First-principles data

crystal	symmetry	method	remark	result
Cs2SnF2Br2Cl2	Fmmm	HSE06	doubtful: two programs disagree under PBEsol	lattice constant a 10.25 Å; lattice constant b 10.63 Å; lattice constant c 10.83 Å
Ba2CaMoO6	C2/m	HSE06	-	calculated band gap 3.63 eV